DFT results

We ran DD-PBE0 on HSE06 geometries on the (Mg_{B}–H_{i}) defect complex in h-boron nitride (space group No. 194) (at the measured lattice, charge +1, spin 1/2, about C1 symmetry, nucleus: B with 3 N at 1.44 Å, 1.44 Å from the atom with the most spin) and found that its isotropic hyperfine parameter a for ¹¹B is -18.4 MHz, its b(¹¹B) (A∥ = a + 2b) is 3.39 MHz, its ¹¹B quadrupolar coupling constant CQ is 3.76 MHz and its Voronoi spin population of the atom is -0.002 electrons.